Calculated properties

1. Rb2LiEuCl6 (space group Fm-3m): r²SCAN ΔHf -2.25 eV atom⁻¹
2. CeIr2Ge2 (space group P4/nmm): r²SCAN ρ 12.20 g/cm^3, ΔE vs. competing phases -75 meV per atom, cohesive energy Ec 6.05 eV atom⁻¹, total density of states (TDOS) at EF 0.68 per eV per atom
3. CuNi2Sb2O6(OH)4 (space group P2_1/c): a study of an altermagnet's splitting in HSE06 (with r2SCAN's k-mesh correction) (remark: from a coarse k-mesh) mean altermagnetic spin-splitting energy calculated with the HSE06 hybrid functional 0.035 eV
4. Na2SnTaN3 (space group P6_3mc): r²SCAN ρ 6.58 g/cm^3, ΔE vs. competing phases 36 meV per atom, cohesive energy Ec 4.64 eV atom⁻¹
5. CrNbN (space group P4/nmm): r²SCAN ΔHf -0.82 eV atom⁻¹
6. LiAu2P (space group I4_1/amd): r2SCAN+rVV10 magnetic moment per atom 0.00 Bohr magnetons per atom
7. Ba2CaAl3Si3 (space group P-6m2): r²SCAN magnetic moment per atom 0.00 Bohr magnetons per atom
8. Li2PdTe (space group Fm-3m): r2SCAN+rVV10 volume per atom 16.2 Å³ per atom
9. CdMnO2 (space group C2/m): PBE0 PBE0 band gap 1.85 eV
10. Cs2AgP (space group Cmcm), gap: HSE06, wavelength: 589, thickness: 500: PBE calculated Kane energy parameter of the lowest vertical band-to-band transition 0.33 eV
11. RbMn2Zn2As3 (space group R-3m): r2SCAN+rVV10 magnetic moment per atom 0.00 Bohr magnetons per atom
12. perovskite MnVO3 (space group Pnma): r²SCAN ρ 4.77 g/cm^3, ΔE vs. competing phases 15 meV per atom, cohesive energy Ec 5.67 eV atom⁻¹
13. wurtz-stannite Cu2MgSiS4: PBE ρ 3.35 g/cm^3, ΔE vs. competing phases -1 meV per atom, cohesive energy Ec 3.88 eV atom⁻¹ [observed: density 3.392 g/cm³ (orthorhombic, from X-ray cell)]
14. K4BaTe3 (space group I4/mcm): PBE volume per atom 41.1 Å³ per atom
15. NbSe2ICl (space group P-1): r2SCAN with spin-orbit coupling r2SCAN spin splitting at the valence band maximum 0.000 meV, Rashba spin-orbit coupling strength at the top of the valence band in r2SCAN 0.00 eV Å, r2SCAN spin splitting at the conduction band minimum 0.000 meV, Rashba coupling strength αR at the bottom of the conduction band in r2SCAN 0.00 eV Å, valley splitting at the valence band maximum (r2SCAN) 0.000 meV
16. ThCr2Si2-type SrCo2P2 (space group I4/mmm): r²SCAN (remark: the magnetic order is undecided) magnetic moment per atom 0.23 Bohr magnetons per atom